crystal, space group, system, method, remark, result
the gas-phase reaction TaCl4 → TaCl3 + Cl, -, -, PBE0-D3(BJ), -, "r(Ta-Cl), leaving ligand, reactant geometry 2.266 Å; sum of Wiberg-Mayer bond orders to the leaving ligand 1.06; reciprocal of the compliance constant of the bond that breaks 278 N/m; net charge on the dissociating ligand in the undissociated reactant from Bader analysis -0.56 e; De (frozen fragment geometries) 496 kJ/mol"
Hf1 O2, "P2₁/c, #14", "baddeleyite, a < b < c, β = 100°, compressive load ∥ [001], other σij = 0", r²SCAN, the structure may change to another form before the highest stress; past the first instability in r2SCAN, relative volume change at 26% compressive strain -15.8 %; relative volume change at 27% compressive strain -15.5 %; relative volume change at 28% compressive strain -15.3 %; relative volume change at 30% compressive strain -15.2 %
CH₃NCO_ads on ruthenium (101̄1), -, -, detailed balance with unit sticking on optB88-vdW//rev-vdW-DF2, the same calculation in rev-vdW-DF2 missed its lab check on binding energies, "desorption rate constant at 200 °C, log10(k/s⁻¹) -4.4; desorption rate constant at 300 °C, log10(k/s⁻¹) -0.5; desorption rate constant at 400 °C, log10(k/s⁻¹) 2.2"
gaseous GaHBr2, -, -, PBE0-D3(BJ), -, Ga-L bond length (L bound through H) 1.534 Å; Ga-L bond length (L bound through Br) 2.264 Å; IAO atomic charge at the Ga centre 0.61 e; Bader partial charge on the Ga centre 1.32 e